Computed values

optB86b-vdW gives YI3 [Cmcm] a mass per unit volume of 5.46 g cm⁻³. Experiment gives YI3 (trigonal, R-3) a density of 4.62 g/cm³.
DFT (r2SCAN) gives LiPbF3 [Pm-3m] a mass per unit volume of 7.79 g cm⁻³, an energy above the convex hull of competing phases of 25 meV atom⁻¹ and a cohesive energy of 4.18 eV atom⁻¹.
DFT (r2SCAN) gives Y2O2BrCl [R3m] a mass per unit volume of 4.33 g cm⁻³, an energy above the convex hull of competing phases of 8 meV atom⁻¹ and a cohesive energy of 6.09 eV atom⁻¹.
DFT (r2SCAN) predicts that AcNiGe2 [I4_1/amd] has a mass per unit volume of 8.65 g cm⁻³, an energy above the convex hull of competing phases of -41 meV atom⁻¹, a cohesive energy of 4.71 eV atom⁻¹ and an electronic DOS g(E_F) of 0.49 per eV per atom.
DFT (r2SCAN) predicts that Mg2Ni5CuB [I4mm] has a mass per unit volume of 6.78 g cm⁻³, an energy above the convex hull of competing phases of 7 meV atom⁻¹, a cohesive energy of 4.31 eV atom⁻¹ and an electronic DOS g(E_F) of 0.13 per eV per atom.
DFT (r2SCAN) predicts that Ca7Ag4Si4 [Immm] has a mass per unit volume of 3.71 g cm⁻³, an energy above the convex hull of competing phases of 22 meV atom⁻¹, a cohesive energy of 3.43 eV atom⁻¹ and an electronic DOS g(E_F) of 0.39 per eV per atom.
DFT (PBE) gives Cs3Rh6Pb10 [R-3m] a mass per unit volume of 7.53 g cm⁻³, an energy above the convex hull of competing phases of 15 meV atom⁻¹, a cohesive energy of 3.59 eV atom⁻¹ and an electronic DOS g(E_F) of 0.76 per eV per atom.
DFT (PBE) predicts that La2Ir3Al [R-3m] has a mass per unit volume of 12.56 g cm⁻³, a cohesive energy of 6.44 eV atom⁻¹ and an electronic DOS g(E_F) of 0.40 per eV per atom.
r²SCAN+rVV10 gives KSiHS [Pnma] a mass per unit volume of 2.05 g cm⁻³, an energy above the convex hull of competing phases of 30 meV atom⁻¹ and a cohesive energy of 3.55 eV atom⁻¹.
r²SCAN+rVV10 predicts that Na2HgO2 [I4/mmm] has a mass per unit volume of 6.19 g cm⁻³, an energy above the convex hull of competing phases of -146 meV atom⁻¹ and a cohesive energy of 2.97 eV atom⁻¹.
r²SCAN+rVV10 gives CsOs2P2 [I4/mmm] a mass per unit volume of 8.58 g cm⁻³, a cohesive energy of 5.46 eV atom⁻¹ and an electronic DOS g(E_F) of 0.469 per eV per atom.
optB86b-vdW gives ZrTeSe [P3m1] a mass per unit volume of 5.86 g cm⁻³, an energy above the convex hull of competing phases of 10 meV atom⁻¹ and an electronic DOS g(E_F) of 0.27 per eV per atom.
DFT (r2SCAN) gives NpPo2 [P4/nmm] a mass per unit volume of 10.75 g cm⁻³, an energy above the convex hull of competing phases of -3 meV atom⁻¹, a cohesive energy of 3.87 eV atom⁻¹ and an electronic DOS g(E_F) of 0.20 per eV per atom.
r²SCAN+rVV10 gives Be2(BO3)(OH) [P21] a mass per unit volume of 2.40 g cm⁻³, an energy above the convex hull of competing phases of 16 meV atom⁻¹ and a cohesive energy of 6.03 eV atom⁻¹. In the lab, Be2(BO3)(OH) (hambergite, Pbca) shows a density of 2.35 g/cm³ (298 K).
r²SCAN+rVV10 gives Ag2CdCl4 [Imma] a mass per unit volume of 4.58 g cm⁻³, an energy above the convex hull of competing phases of 25 meV atom⁻¹ and a cohesive energy of 2.82 eV atom⁻¹.
DFT (PBE) gives Rh3TlB [Pm-3m] a mass per unit volume of 11.97 g cm⁻³, an energy above the convex hull of competing phases of 3 meV atom⁻¹, a cohesive energy of 5.25 eV atom⁻¹ and an electronic DOS g(E_F) of 0.74 per eV per atom.